Calculated properties

[PBEsol] ordered Sn0.25Ge0.75 [P63mc], Ga on the Ge site (Ga_{Ge}) (next to 3 Ge and 1 Sn), doped with 16.7% gallium: DOS within ~0.4 eV of EF = 0.277 states/eV per atom
[PBE] HfZrNb2N4 [Pmm2]: DOS within ~0.4 eV of EF = 0.361 states/eV per atom
[GFN1-xTB (tight binding)] Si3C2 [R-3m]: DOS within ~0.4 eV of EF = 0.165 states/eV per atom
[PBEsol] Nb5Te4 [I4/m], neutral Nb self-interstitial (Nb_{i}), periodic cell with 27 atoms: DOS within ~0.4 eV of EF = 0.663 states/eV per atom